crystal, space group, system, method, result
CoZrP2, #129, -, DFT-r2SCAN, density of states within about 0.4 eV of the Fermi energy 0.573 states/eV per atom
ordered Ba0.5Sr0.5Hf0.5Ti0.5O3, #216, "neutral strontium antisite on the hafnium site (Sr_Hf), 40-atom supercell", DFT-PBE, average outward displacement of the defect's nearest neighbors 0.184 angstrom; maximum host-atom displacement Δr_max 0.639 angstrom
CdI2, #160, "2D form, number of layers: 2", r²SCAN+rVV10, ionisation energy 6.59 eV
ZnNi3O4, #166, -, PBEsol+U, maximum spin magnetic moment on a single atom 1.615 Bohr magnetons